r2SCAN+rVV10 on rev-vdW-DF2 geometries predicts that an ordered monolayer of the carboxylic acid C13H23F3O2 (R-COOH → RCOO* + H*, R = 12,12,12-trifluorododecyl, H* on a surface anion) on adsorbate-free Cu2O(111) (remark: this kind of calculation missed its lab check; a non-stoichiometric surface may be more stable; at one density or more, protons moved, so the layer isn't quite the equation's product; at one density or more, includes a rearrangement of the surface) has a more stable of the coverages 2.15 and 3.23 by energy per molecule of 3.23 molecules/nm².

BEEF-vdW on rev-vdW-DF2 geometries gives an ordered monolayer of the carboxylic acid C3H6O2 (R-COOH → RCOO* + H*, R = ethyl, H* on a surface anion) on adsorbate-free anatase TiO2(101) (remark: this kind of calculation missed its lab check; at one density or more, protons moved, so the layer isn't quite the equation's product) an optimal packing density among 2.58, 3.45 and 5.17 (lowest energy per molecule) of 3.45 molecules/nm².

rev-vdW-DF2 gives an ordered monolayer of the amine C8H19N (R-NH2 → RNH2*, R = octyl) on bare Cu(111) (remark: this kind of calculation missed its lab check; at one density or more, not every molecule is bonded to the surface) an optimal packing density among 3.64, 4.55 and 5.21 (lowest energy per molecule) of 3.64 molecules/nm².

optB88-vdW on rev-vdW-DF2 geometries predicts that an ordered monolayer of the alkyne C10H18 (Si-H* + R-C≡CH → Si-CH=CHR*, R = octyl) on Si(111):H (1 H per topmost Si) (remark: this kind of calculation missed its lab check) has an optimal packing density among 3.13, 3.91 and 5.21 (lowest energy per molecule) of 3.91 molecules/nm².

BEEF-vdW on rev-vdW-DF2 geometries predicts that an ordered monolayer of the amine C10H6F17N (R-NH2 → RNH2*, R = 1H,1H,2H,2H-perfluorodecyl) on bare monoclinic HfO2(-111) (remark: this kind of calculation missed its lab check) has a more stable of the coverages 2.29 and 3.44 by energy per molecule of 2.29 molecules/nm².

rev-vdW-DF2 gives an ordered monolayer of the thiol C10H5F17S (R-SH → RS* + ½ H2, R = 1H,1H,2H,2H-perfluorodecyl) on clean Ta(110) single-crystal surface (remark: this kind of calculation missed its lab check) an optimal packing density among 2.61, 3.26 and 3.72 (lowest energy per molecule) of 3.26 molecules/nm².

rev-vdW-DF2 gives an ordered monolayer of the thiol C12H23F3S (R-SH → RS* + H*, R = 12,12,12-trifluorododecyl, H* on a surface anion) on bare (0001) surface of α-Al2O3 (remark: this kind of calculation missed its lab check; at one density or more, includes a rearrangement of the surface; at one density or more, a surface atom has sunk, which raises the work function, and another form may be as low) an optimal packing density among 2.56, 3.41 and 3.83 (lowest energy per molecule) of 3.41 molecules/nm².

optB88-vdW on rev-vdW-DF2 geometries predicts that an ordered monolayer of the thiol C11H24S (R-SH → RS* + H*, R = undecyl, H* on a surface anion) on bare monoclinic WO3(001) (remark: this kind of calculation missed its lab check; at one density or more, protons moved, so the layer isn't quite the equation's product) has a more stable of the coverages 1.84 and 3.69 by energy per molecule of 3.69 molecules/nm².